DFT results

r2SCAN ΔSCF on r2SCAN+rVV10 geometries predicts that an N atom (in C9H16HfN2; bonded to 2 C and Hf) of the adsorbed product of the step O-Hf(C5H5)(NMe2)2* + H → O-Hf(C5H5)(NMe2)(NMeCH2)* + H2 (earlier: HfCp(NMe2)3 binds at O-H and loses NMe2 as HNMe2) on OH-terminated α-cristobalite SiO₂(101) bearing 4.9 single Si–OH groups per square nanometer (surface coverage 0.61 nm⁻²) (remark: not checked against measurements; the product may have lower forms) has a N 1s CLS referenced to N bonded to 2 C and Hf in free CpHf(NMe2)3, average of 3 like atoms of 1.09 eV, a ground-state (initial-state) contribution to the N 1s binding-energy shift relative to N bonded to 2 C and Hf in gaseous HfCp(NMe2)3, averaged over 3 such atoms of 1.77 eV and a final-state (screening) part of the N 1s shift relative to N bonded to 2 C and Hf in gaseous HfCp(NMe2)3, a mean over 3 such atoms of -0.68 eV.
r2SCAN ΔSCF on HSE06 geometries predicts that an N atom (bonded to 3 Si at 1.75 to 1.78 Å; 2.4 Å from the defect's centre; 1.7 Å into the amorphous Si3N4 from the interface) at an N vacancy (charge +1; 1.6 Å into the amorphous Si3N4 from the interface) in a stack of Si₃N₄ film on the Si(001) substrate (remark: atoms' shifts narrowly missed their lab check; one small model of the interface) has a N 1s binding energy shift relative to the average inside the defect-free amorphous Si₃N₄ of 0.24 eV.
HSE06 ΔSCF on r2SCAN geometries predicts that Be on B's site next to N on B's site in h-BN (P63/mmc) (at the measured lattice, charge -1, atom: N with 3 N at 1.42 to 1.50 Å, part of the defect) (remark: such values missed their lab check) has a N 1s XPS chemical shift relative to the defect-free host of 2.37 eV.
r2SCAN ΔSCF on r2SCAN+rVV10 geometries gives an N atom (bonded to N and C, and to 2 Co of the surface) of intact adsorbed benzotriazole on pristine Co(0001) (surface coverage 1.19 nm⁻²) (remark: not checked against measurements) a core-level N 1s binding-energy shift (relative to N bonded to N and C in gaseous benzotriazole, after adding the adsorbate-free surface's work function) of -0.61 eV, an initial-state part of the N 1s shift (relative to N bonded to N and C in gaseous benzotriazole, after adding the adsorbate-free surface's work function) of 2.78 eV and a final-state (screening) part of the N 1s shift (relative to N bonded to N and C in gaseous benzotriazole, after adding the adsorbate-free surface's work function) of -3.39 eV.